We ran HISS on MgBiO3 (space group R-3) (-1% biaxial strain in the (10-10) plane) and found that its atomic volume is 12.9 A^3/atom.

We ran LDA on GaBiSSe3 (space group P1) and found that its atomic volume is 28.3 A^3/atom.

We ran LDA on Cd2AgZn (space group P4mm) and found that its atomic volume is 16.6 A^3/atom.

When Cs2H6GeO6 (space group R-3) is calculated with SevenNet-l3i5 (machine-learned potential) (remark: doubtful: it relaxed to a cell whose proportions differ from the given one's by over 8%), the atomic volume is 13.3 A^3/atom.